With LAK on r2SCAN geometries, we obtain for an H atom (neighbours Zn at 1.80 Å (which has 4 O), Zn at 1.90 Å (4 O), In at 2.02 Å (5 O); nearest O at 2.21 and 2.33 Å) with the most spin in its sphere at interstitial H (charge 0; as H on metal; nearest metals Zn at 1.8 Å, Zn at 1.9 Å, In at 2.0 Å, Zn at 2.4 Å and Ga at 3.2 Å) in amorphous In-Ga-Zn oxide (In:Ga:Zn = 2:1:1) (remark: a learned potential made the glass; this form is never the stable one in HSE06) an isotropic ¹H hyperfine coupling of 741 MHz, a principal ¹H hyperfine value (smallest in size) of 738 MHz, a principal ¹H hyperfine value (middle in size) of 739 MHz and a principal ¹H hyperfine value (largest in size) of 745 MHz. With DFT (r2SCAN), we obtain for an H atom (neighbours Ga at 1.67 Å (which has 3 O), In at 2.09 Å (4 O), In at 2.43 Å (5 O); nearest O at 2.52 and 2.60 Å) at an O vacancy holding one H (charge 0; as H on metal; the missing O was bonded to 3 In and 1 Ga; nearest metals In at 2.0 Å, Ga at 2.1 Å, In at 2.2 Å, In at 2.3 Å and Zn at 3.2 Å) in a-InGaZnO (In:Ga:Zn = 3:1:2) (remark: not checked against measurements; a learned potential made the glass; it may ionize in a larger cell; this form is never the stable one in HSE06) an isotropic ¹H hyperfine coupling of 103 MHz, a principal ¹H hyperfine value (smallest in size) of 97.0 MHz, a principal ¹H hyperfine value (middle in size) of 99.0 MHz and a principal ¹H hyperfine value (largest in size) of 112 MHz. With HSE06 on r2SCAN geometries, we obtain for an H atom (neighbours Zn at 1.67 Å (which has 4 O), Zn at 1.72 Å (4 O); nearest O at 2.24 and 2.48 Å) with the most spin in its sphere at interstitial H (charge 0; as H on metal; nearest metals Zn at 1.7 Å, Zn at 1.7 Å, Ga at 3.0 Å, Zn at 3.3 Å and In at 3.4 Å) in a-InGaZnO₄ at a low density of 5.53 g/cm³ (remark: a learned potential made the glass; the structure isn't a minimum in HSE06; this form is never the stable one in HSE06) an isotropic ¹H hyperfine coupling of 735 MHz, a principal ¹H hyperfine value (smallest in size) of 733 MHz, a principal ¹H hyperfine value (middle in size) of 735 MHz and a principal ¹H hyperfine value (largest in size) of 737 MHz. Calculations on an H that isn't a hydroxyl's at interstitial H (charge 0; with a neutral H atom or a hole on O) in amorphous Ga2O3 with DFT (r2SCAN) (remark: not checked against measurements; a learned potential made the glass; such forms are almost never the stable ones; some sites aren't minima in HSE06; some sites ionize in HSE06) yield an isotropic ¹H hyperfine coupling (mean over 7 sites) of 1093 MHz, an isotropic ¹H hyperfine coupling (lowest of 7 sites) of 839 MHz, an isotropic ¹H hyperfine coupling (highest of 7 sites) of 1367 MHz, a scatter (1σ) of the isotropic ¹H hyperfine coupling (over 7 sites) of 233 MHz, an isotropic ¹H hyperfine coupling (mean over the 3 sites where it's bonded to 1 Ga) of 932 MHz and an isotropic ¹H hyperfine coupling (mean over the 3 sites where it's bonded to no metal) of 1338 MHz. Calculations on an H atom (neighbours Ga at 1.63 Å (which has 3 O), In at 2.25 Å (4 O); nearest O at 2.75 and 2.75 Å) at an O vacancy holding one H (charge 0; as H on metal; the missing O was bonded to 2 In and 1 Ga; nearest metals In at 1.7 Å, In at 2.0 Å, Ga at 2.2 Å, Zn at 3.4 Å and Zn at 3.5 Å) in a-InGaZnO (In:Ga:Zn = 1:3:2) with LAK on r2SCAN geometries (remark: not checked against measurements; a learned potential made the glass; this form is never the stable one in HSE06) yield an isotropic ¹H hyperfine coupling of 143 MHz, a principal ¹H hyperfine value (smallest in size) of 138 MHz, a principal ¹H hyperfine value (middle in size) of 141 MHz and a principal ¹H hyperfine value (largest in size) of 150 MHz. With HSE06 on r2SCAN geometries, we obtain for an H atom (neighbours In at 1.86 Å (which has 5 O), In at 1.93 Å (5 O); nearest O at 2.47 and 2.51 Å) at an O vacancy holding one H (charge 0; as H on metal; the missing O was bonded to 3 In; nearest metals In at 1.6 Å, In at 2.1 Å, In at 2.4 Å, In at 3.1 Å and In at 3.8 Å) in non-crystalline In₂O₃ (remark: not checked against measurements; a learned potential made the glass; this form is never the stable one in HSE06) an isotropic ¹H hyperfine coupling of 10.1 MHz, a principal ¹H hyperfine value (smallest in size) of 9.1 MHz, a principal ¹H hyperfine value (middle in size) of 9.4 MHz and a principal ¹H hyperfine value (largest in size) of 12.0 MHz. Calculations on an H atom (neighbours Zn at 1.67 Å (which has 2 O), Zn at 1.77 Å (4 O); nearest O at 2.30 and 2.66 Å) at an O vacancy holding two H (charge +1; as two H on metals; the missing O was bonded to 4 Zn; nearest metals Zn at 1.7 Å, Zn at 2.0 Å, Zn at 2.5 Å, Zn at 3.2 Å and Zn at 3.5 Å) in amorphous In-Zn mixed oxide with a molar In-to-Zn ratio of 1:3 with DFT (r2SCAN) (remark: a learned potential made the glass; the structure isn't a minimum in HSE06; this form is never the stable one in HSE06) yield an isotropic ¹H hyperfine coupling of 370 MHz, a principal ¹H hyperfine value (smallest in size) of 369 MHz, a principal ¹H hyperfine value (middle in size) of 370 MHz and a principal ¹H hyperfine value (largest in size) of 373 MHz. Calculations on an H atom (neighbours Zn at 1.76 Å (which has 4 O); nearest O at 2.31 and 2.54 Å) with the most spin in its sphere at interstitial H (charge 0; as H on metal; nearest metals Zn at 1.8 Å, Zn at 2.4 Å, Zn at 2.4 Å, Zn at 2.7 Å and Zn at 3.1 Å) in a-InGaZnO (In:Ga:Zn = 1:1:2) with HSE06 on r2SCAN geometries (remark: a learned potential made the glass; this form is never the stable one in HSE06) yield an isotropic ¹H hyperfine coupling of 1036 MHz, a principal ¹H hyperfine value (smallest in size) of 1034 MHz, a principal ¹H hyperfine value (middle in size) of 1037 MHz and a principal ¹H hyperfine value (largest in size) of 1038 MHz. Calculations on an H atom (neighbours Ga at 1.66 Å (which has 3 O), In at 1.96 Å (5 O); nearest O at 2.71 and 2.72 Å) at an O vacancy holding one H (charge 0; as H on metal; the missing O was bonded to 2 In and 2 Ga; nearest metals Ga at 2.0 Å, In at 2.3 Å, Ga at 2.4 Å, In at 2.4 Å and Ga at 3.4 Å) in amorphous In-Ga oxide (In:Ga = 3:1) with HSE06 on r2SCAN geometries (remark: not checked against measurements; a learned potential made the glass; it may ionize in a larger cell; this form is never the stable one in HSE06) yield an isotropic ¹H hyperfine coupling of 1.8 MHz, a principal ¹H hyperfine value (smallest in size) of 1.0 MHz, a principal ¹H hyperfine value (middle in size) of 1.2 MHz and a principal ¹H hyperfine value (largest in size) of 3.1 MHz. With DFT (r2SCAN), we obtain for an H atom (neighbours Ga at 2.20 Å (which has 3 O); nearest O at 2.68 and 2.76 Å; H at 0.771 Å) at an O vacancy holding two H (charge +1; as H2; the missing O was bonded to 3 Ga; nearest metals Ga at 1.9 Å, Ga at 2.4 Å, Ga at 2.8 Å, Ga at 3.0 Å and Ga at 3.2 Å) in a-InGaZnO (In:Ga:Zn = 1:4:1) (remark: not checked against measurements; a learned potential made the glass; this form is never the stable one in HSE06) an isotropic ¹H hyperfine coupling of -49 MHz, a principal ¹H hyperfine value (smallest in size) of -1.9 MHz, a principal ¹H hyperfine value (middle in size) of -72.3 MHz and a principal ¹H hyperfine value (largest in size) of -72.7 MHz. With DFT (r2SCAN), we obtain for an H atom (neighbours Ga at 2.07 Å (which has 5 O), Ga at 2.07 Å (4 O); nearest O at 2.23 and 2.26 Å) with the most spin in its sphere at interstitial H (charge 0; as H on metal; nearest metals Ga at 2.1 Å, Ga at 2.1 Å, Ga at 2.6 Å, Ga at 3.0 Å and Ga at 3.1 Å) in amorphous In-Ga mixed oxide with a molar In-to-Ga ratio of 1:5 (remark: a learned potential made the glass; this form is never the stable one in HSE06) an isotropic ¹H hyperfine coupling of 1201 MHz, a principal ¹H hyperfine value (smallest in size) of 1195 MHz, a principal ¹H hyperfine value (middle in size) of 1202 MHz and a principal ¹H hyperfine value (largest in size) of 1206 MHz. With LAK on r2SCAN geometries, we obtain for an H atom (neighbours Zn at 1.68 Å (which has 4 O), In at 2.39 Å (5 O); nearest O at 2.44 and 2.60 Å) with the most spin in its sphere at interstitial H (charge 0; as H on metal; nearest metals Zn at 1.7 Å, In at 2.4 Å, Zn at 2.8 Å, In at 2.9 Å and Zn at 3.1 Å) in amorphous In-Zn mixed oxide with a molar In-to-Zn ratio of 1:2 (remark: a learned potential made the glass; the structure isn't a minimum in HSE06; this form is never the stable one in HSE06) an isotropic ¹H hyperfine coupling of 703 MHz, a principal ¹H hyperfine value (smallest in size) of 701 MHz, a principal ¹H hyperfine value (middle in size) of 703 MHz and a principal ¹H hyperfine value (largest in size) of 705 MHz. Calculations on an H atom (neighbours Zn at 1.69 Å (which has 4 O), In at 2.04 Å (4 O); nearest O at 2.35 and 2.56 Å) at interstitial H (charge 0; as H on metal; nearest metals Zn at 1.7 Å, In at 2.0 Å, Zn at 3.1 Å, In at 3.2 Å and Ga at 3.3 Å) in a-InGaZnO (In:Ga:Zn = 2:1:2) with DFT (r2SCAN) (remark: a learned potential made the glass; the structure isn't a minimum in HSE06; this form is never the stable one in HSE06) yield an isotropic ¹H hyperfine coupling of 534 MHz, a principal ¹H hyperfine value (smallest in size) of 531 MHz, a principal ¹H hyperfine value (middle in size) of 533 MHz and a principal ¹H hyperfine value (largest in size) of 539 MHz. With LAK on r2SCAN geometries, we obtain for an H atom (neighbours Ga at 1.69 Å (which has 4 O), In at 2.23 Å (4 O); nearest O at 2.56 and 2.69 Å) at an O vacancy holding one H (charge 0; as H on metal; the missing O was bonded to 2 In, 1 Ga and 1 Zn; nearest metals In at 1.7 Å, Zn at 1.9 Å, Ga at 2.5 Å, In at 2.7 Å and Zn at 3.9 Å) in amorphous In-Ga-Zn oxide (In:Ga:Zn = 1:2:1) (remark: not checked against measurements; a learned potential made the glass; this form is never the stable one in HSE06) an isotropic ¹H hyperfine coupling of 132 MHz, a principal ¹H hyperfine value (smallest in size) of 125 MHz, a principal ¹H hyperfine value (middle in size) of 127 MHz and a principal ¹H hyperfine value (largest in size) of 146 MHz. With DFT (r2SCAN), we obtain for an H atom (neighbours Ga at 1.68 Å (which has 4 O), Ga at 1.70 Å (4 O); nearest O at 2.47 and 2.52 Å) at an O vacancy holding one H (charge 0; as H on metal; the missing O was bonded to 1 In and 2 Ga; nearest metals Ga at 1.6 Å, Ga at 1.7 Å, In at 2.9 Å, Ga at 3.1 Å and Ga at 3.2 Å) in amorphous In-Ga mixed oxide with a molar In-to-Ga ratio of 1:2 (remark: not checked against measurements; a learned potential made the glass; this form is never the stable one in HSE06) an isotropic ¹H hyperfine coupling of 9 MHz, a principal ¹H hyperfine value (smallest in size) of 8.3 MHz, a principal ¹H hyperfine value (middle in size) of 8.4 MHz and a principal ¹H hyperfine value (largest in size) of 10.4 MHz. Calculations on an H atom (neighbours Zn at 1.67 Å (which has 4 O); nearest O at 2.22 and 2.55 Å) with the most spin in its sphere at interstitial H (charge 0; as H on metal; nearest metals Zn at 1.7 Å, Zn at 2.3 Å, Ga at 2.9 Å, Ga at 3.2 Å and Ga at 3.3 Å) in amorphous In-Ga-Zn oxide (In:Ga:Zn = 3:2:1) with HSE06 on r2SCAN geometries (remark: a learned potential made the glass; the structure isn't a minimum in HSE06; this form is never the stable one in HSE06) yield an isotropic ¹H hyperfine coupling of 913 MHz, a principal ¹H hyperfine value (smallest in size) of 910 MHz, a principal ¹H hyperfine value (middle in size) of 913 MHz and a principal ¹H hyperfine value (largest in size) of 916 MHz.